Q: What does r2SCAN meta-GGA give for an extra Ca atom in phosphosilicate glass with one P to eight Si (q = 0, mean over supercells) (remark: the glass is a bond-switching model)?
A: The QTAIM charge of Ca at the start of migration is 1.64 e, the total spin moment at the initial state (IS) of the hop is 0.0 μB, the shortest interatomic distance to Ca in the initial state of migration is 2.19 Å and the initial-state strain energy of the glass matrix for migration is 7.04 eV.

Q: What does r2SCAN meta-GGA give for the point defect Ca(Pd) in Pd2Si (dipalladium silicide) [#189] (most favorable crystallographically distinct site)?
A: The Bader charge on Ca is 1.34 e, the μ(Ca) is 0 μB, the V_rel is 10.4 Å^3, the shortest Ca-Pd interatomic distance is 2.81 Å and the shortest Ca-Si interatomic distance is 2.90 Å.